formula & case & method & remark & Bader charge on the attacked Si atom [e] & q_Bader(leaving N) [e] & QTAIM charge of the molecule's O atom [e] & partial charge (Bader) on the transferred H [e] \\
\hline
amorphous hydrogenated silicon nitride (SiN:H) with 20 atomic percent hydrogen (simulation cell Si₄₄N₆₂H₂₆) & reaction Si-N + H2O → Si-OH + H-N of one molecule with one Si-N bond, at one 1.79 Å bond picked for a low transition state and for a low product, with the attacked Si bonded to 1 H and 3 N, and the leaving N to 1 H and 2 Si at angles of 109° and 136° to the bond, with the molecule beside it, before it reacts & r2SCAN+rVV10 & the glass is a bond-switching model & 3.00 & -1.98 & -1.29 & 0.63 \\